DFT results

We ran DD-PBE0 on HSE06 geometries on In on Hf's site in HfO2 [Pca21] (charge +1, spin 1, about C1 symmetry, nucleus: O with 2 Hf at 2.03 to 2.14 Å, 1 O at 2.34 Å and 1 In at 2.44 Å, 2.97 Å from the atom with the most spin) (remark: a lower, rearranged state exists; the electron may be partly the host's own) and found that its a_iso(¹⁷O) is -19.0 MHz, its ¹⁷O anisotropic hfi parameter (A∥ − a)/2 is -40.9 MHz, its ¹⁷O quadrupole coupling constant is -9.13 MHz and its Voronoi spin population of the atom is 0.516 electrons.
We ran DFT-HSE06 on Na on Al's site in alpha-Al2O3 [R-3c] (charge 0, spin 1, about C1 symmetry, nucleus: O with 4 Al at 1.84 to 2.05 Å, 2.77 Å from the atom with the most spin) and found that its a_iso(¹⁷O) is -1.66 MHz, its ¹⁷O anisotropic hfi parameter (A∥ − a)/2 is -1.75 MHz, its ¹⁷O quadrupole coupling constant is 1.65 MHz, its electric field gradient asymmetry parameter is 0.47, its Voronoi spin population of the atom is 0.021 electrons and its PAW-sphere s spin population of the atom is 0.001 electrons.
When Be on Zr's site in monoclinic ZrO2 [P21/c] (charge -1, spin 1/2, about C1 symmetry, nucleus: O with 3 Zr at 2.12 to 2.27 Å and 1 O at 2.19 Å, with the most spin) is calculated with PBEsol on HSE06 geometries (remark: this charge is never the stable one), the a_iso(¹⁷O) is -20.1 MHz, the ¹⁷O anisotropic hfi parameter (A∥ − a)/2 is -81.3 MHz, the ¹⁷O quadrupole coupling constant is -7.90 MHz and the Voronoi spin population of the atom is 0.533 electrons.